Calculated properties

ωB97X-D3(BJ) predicts that the reactant adduct in the vapor-phase protolysis step SnCl₂ + H₂O₂ → Sn(OOH)Cl + HCl (spin singlet) has a r_Sn–Cl (bond cleaved in the reaction) of 2.41 Å, a MBO of the Sn–Cl bond that breaks in the reaction of 0.85, a r_H–O (bond cleaved in the reaction) of 0.99 Å, a MBO of the H–O bond that breaks in the reaction of 0.93, a r(Sn–O) for the bond made in the reaction of 2.41 Å and a Sn-O Mayer bond order (bond formed by the reaction) of 0.30.

ωB97X-D3(BJ) predicts that the reactant adduct in the vapor-phase protolysis step SnClF + HF → SnF₂ + HCl (spin singlet) has a r_Sn–Cl (bond cleaved in the reaction) of 2.42 Å, a MBO of the Sn–Cl bond that breaks in the reaction of 0.83, a r_H–F (bond cleaved in the reaction) of 0.95 Å, a MBO of the H–F bond that breaks in the reaction of 0.88, a r(Sn–F) for the bond made in the reaction of 2.58 Å and a Sn-F Mayer bond order (bond formed by the reaction) of 0.18.